Compound & Space group & Method & Result \\
\hline
Li2 Mg1 O2 & P4₂/nmc, no. 137 & HSE & calculated direct band gap 5.83 eV; ρ 2.42 g/cm^3; energy above the convex hull of competing phases 85 meV atom⁻¹ \\
Mg2TiO4 & P4122 & r²SCAN+U & calculated direct band gap 4.10 eV \\
Al1 C3 Y3 & P6₃/m, no. 176 & HSE & calculated direct band gap 1.14 eV; calculated Eg^SOC 0.79 eV \\
As2 Ca4 Se1 & R3̄m, no. 166 & HSE & calculated direct band gap 2.68 eV; calculated Eg^SOC 2.26 eV \\